1. TaWAs<sub>2</sub>Cl<sub>2</sub> (space group P-6m2): PBE+D3(BJ) lowest optical-branch frequency at the BZ center (negative for an imaginary mode) 23.97 cm^-1
2. MgZnO<sub>2</sub> (space group P-4m2): rigid-ion Morse (force field) lowest optical-branch frequency at the BZ center (negative for an imaginary mode) 198.2 cm^-1
3. HfFe<sub>2</sub> (space group Fd-3m): r2SCAN mean atomic volume 14.5 Å³ per atom
4. Ge<sub>5</sub>SiN<sub>8</sub> (space group F-43m): HSE06@PBE theoretical direct gap E<sub>g</sub>,dir 3.188 eV